DFT results

Crystal	Space group	Case	Functional	Remark	Result
SrMgSi	#62	-	HSE	-	computed band gap Eg 0.37 eV
Cu5GaAl2(100)	#139	4.2 Å slab	HSE	-	density of states within about 0.2 eV of the Fermi energy 0.253 states/eV per atom
ordered GaSe0.375S0.625	#8	-	PET-OMat-S+D3(BJ) (machine-learned potential)	-	volume per atom 22.7 Å³ per atom
Y2Co3Ge	#194	-	PBEsol+DMFT	-	largest local d moment surviving at long times in the paramagnet 0.318 Bohr magnetons; largest instantaneous d-electron local moment 1.476 Bohr magnetons; quasiparticle mass enhancement 1/Z 1.510
ScPdAg	#63	v_Sc[0], 36-atom supercell, referenced to the pure elements	HSE	doubtful: it includes the strain energy of another functional's geometry	E_f 2.67 eV
trirutile MgBi2O6	-	-	r²SCAN	-	volume per atom 12.7 Å³ per atom
Ir4Pt5	#139	v_Pt[0] (next to 6 Ir and 6 Pt), supercell size: 27 atoms	r²SCAN+D3(BJ)	-	density of states within about 0.4 eV of the Fermi energy 1.227 states/eV per atom
AgIn4AlTe8	#111	Sb_Te (next to 1 Ag and 2 In), substituted fraction x = 1/16	r²SCAN	-	ΔE_sub 1.17 eV
Ag2CuTiS4	#121	v_Ti[0], 40-atom supercell, referenced to the pure elements	r²SCAN+D3(BJ)-ATM	-	E_f 6.88 eV
Ni10InSn5	Immm	-	GGA-PBEsol	-	E_form -0.16 eV/atom
MgAg6Al	#123	Hg_Al, substituted fraction x = 1/4	r²SCAN+rVV10	-	ΔE_sub 0.19 eV
ordered In0.25Al0.75As	#24	v_Al[0] (site 1 of 3), supercell size: 32 atoms	HSE	-	computed widest DOS gap near the Fermi level EF 1.454 eV; computed energy separation between the highest filled and lowest empty states 0.000 eV
MgLa2Ni4Ge3	P-4m2	neutral Ge interstitial, 30-atom cell, from the pure elements	BEEF-vdW	doubtful: it includes the strain energy of another functional's geometry	E_f 1.67 eV
In8N3P2As3	#6	v_P[0] (site 2 of 2), supercell size: 32 atoms	PBEsol+D3	doubtful	net μ_spin per cell 0.004 Bohr magnetons; largest single-site spin moment (m_max) 0.001 Bohr magnetons
Zr2Ta2Rh	I4/mmm	(110) surface, 4.7 Å film	HSE	-	computed band gap Eg 0.00 eV
Cu2CdIn2Se5	P1	-	WC	-	computed energy separation between the highest filled and lowest empty states 0.000 eV